First-principles data

[r2SCAN] Nb₄NiGe (P4/mcc): imaginary part of the interband dielectric function at 3 eV = 20, imaginary part of the interband dielectric function at 5 eV = 10
[r2SCAN] Ti₃Mn₂ (P4/mmm): imaginary part of the interband dielectric function at 3 eV = 21, imaginary part of the interband dielectric function at 5 eV = 9.6